Simulation summary

compound & theory & remark & rate per path of descending the step by a hop (25 °C) [s⁻¹] & rate per path of descending the step by a hop (100 °C) [s⁻¹] & rate per path of descending the step by a hop (250 °C) [s⁻¹] & rate per path of descending the step by a hop (400 °C) [s⁻¹] \\
\hline
a single Co adatom at a B step (with a triangular microfacet) of Ru(0001) & transition-state theory on PBEsol & the same calculation in r2SCAN+rVV10 missed its lab check on barriers & 38 & 5700 & 1.7e+06 & 4.1e+07 \\